Calculated properties

tetragonal manganese aluminum boride (Mn$_{2}$AlB$_{2}$) (space group #127), Re substituting for Mn (ReMn), 1 in 12 / MS0 / N(E) within ~0.4 eV of E$_{F}$ 0.221 states/eV per atom / spin polarisation of the electronic states near the Fermi level 11.95 % / net spin magnetic moment per cell 1.739 μ_B / maximum atom-resolved spin moment 1.209 μ_B
La2Rh (space group R-3m), (11-20) surface, 6.4 Å film / DFT (r2SCAN) / N(E) within ~0.2 eV of E$_{F}$ 1.099 states/eV per atom
tetragonal Ni$_{4}$P$_{2}$Y(001) surface (space group #136), 3.6 Å film / DFT (r2SCAN) / surface energy 1.80 J m-2
monoclinic Al$_{8}$CuRh$_{2}$(010) surface (space group #12), 13.6 Å film / DFT (r2SCAN) / avg. NN distance r$_{NN}$ 2.529 Å / slab thickness between the outermost nuclei 11.26 Å / minimum interatomic distance 2.455 Å
LaRhSi (space group P213), Ga substituting for Si, 1 in 8 / DFT (r2SCAN) / unit-cell edge length a 6.411 Å / average nearest-neighbor distance at the 3-coordinate dopant site 2.432 Å / ΔV$_{atom}$/V$_{atom}$ 0.885 %
Pd$_{2}$Si$_{2}$Y, (100)-cut slab, about 8 Å thick / DFT (r2SCAN) / work function φ 4.35 eV
FeCo4 (space group P-6m2), Pd substituting for Co (site 1 of 5), 12.5% Pd / hybrid DFT (HSE06) / N(E) within ~0.4 eV of E$_{F}$ 0.296 states/eV per atom / spin polarisation of the electronic states near the Fermi level -24.96 % / net spin magnetic moment per cell 20.4 μ_B / maximum atom-resolved spin moment 3.295 μ_B
B2 IrAl (space group Pm-3m), Pt substituting for Ir, 1 in 16 / revTPSS (remark: doubtful: it includes the strain energy of another functional's geometry) / substitutional energy 0.51 eV
trigonal Mo$_{3}$Ta$_{4}$W$_{2}$ (space group #164) / PET-OMat-S (machine-learned potential) / G$_{VRH}$ 78.84 GPa / isotropic Young's modulus in the Voigt–Reuss–Hill (VRH) scheme 212.7 GPa / C$_{11}$ 333.3 GPa / C$_{12}$ 180.3 GPa / C$_{13}$ 187.4 GPa / C$_{33}$ 330.1 GPa
orthorhombic Co$_{3}$Si(001) surface (space group #63), 7.3 Å film / HISS / computed energy gap 0.00 eV [lab value: bulk Co3Si (phase not stated): band gap = 0 eV (metallic, no gap)]
orthorhombic S$_{4}$SnZr(110) surface (space group #74), 7.7 Å film / DFT (r2SCAN) / E$_{vac}$ − E$_{VBM}$ 6.43 eV
monoclinic AuSe$_{3}$SrY(010) surface (space group #11), 6.1 Å film / HSE12 / E$_{vac}$ − E$_{VBM}$ 5.10 eV
Hf3Sn2S3Se7 (space group P3m1), As substituting for S (site 2 of 3), 1 in 9 / r2SCAN+D3(BJ) / computed E$_{LUMO}$ − E$_{HOMO}$ 0.000 eV
tetragonal B$_{2}$HfNi$_{2}$ (space group #139), neutral B on the Ni site (BNi), 25-atom cell / HSEsol / N(E) within ~0.4 eV of E$_{F}$ 0.355 states/eV per atom
Ge7Si9 (space group Cm), neutral Si vacancy (site 7 of 9), 48-atom cell, Ge-rich / DFT (PBEsol) (remark: doubtful: it relaxed to a cell whose proportions differ from the given one's by over 8%) / E$_{f}$ 3.19 eV
cubic Al$_{2}$CoCu (space group #225) / hybrid DFT (HSE06) / N(E) within ~0.4 eV of E$_{F}$ 0.392 states/eV per atom
Sc2Ru3In (space group Cmmm), (100) surface, 8.8 Å film / DFT (PBEsol) / surface energy 2.06 J m-2
Mg2Pd5PtB (space group I4mm) / DFT (PBEsol) / volume 14.3 Å³ per atom
CeSbTe, (001)-cut slab, about 9 Å thick, with Se for the outermost Te / DFT (PBEsol) / magnetic moment 0.22 μB per atom
NbOCl2Br (space group C2), neutral O vacancy, 30-atom cell, from the pure elements / rVV10 / E$_{f}$ 4.99 eV
tetragonal AgAl$_{2}$V(110) surface (space group #123), 3.9 Å film / hybrid DFT (HSE06) / N(E) within ~0.2 eV of E$_{F}$ 0.154 states/eV per atom
spinel ZnGa2O4 (space group Fd-3m), Zr substituting for Ga, 1 in 8 / r2SCAN+D3(BJ) / substitutional energy -1.36 eV
orthorhombic GeNbTa(001) surface (space group #62), 8.4 Å film / DFT (r2SCAN) / avg. NN distance r$_{NN}$ 2.631 Å / slab thickness between the outermost nuclei 6.832 Å / minimum interatomic distance 2.610 Å
rhombohedral ordered Sn$_{0.25}$Ge$_{0.75}$(11$\bar{2}$0) surface (space group #148), 15.5 Å film / DFT (LDA) / work function φ 4.51 eV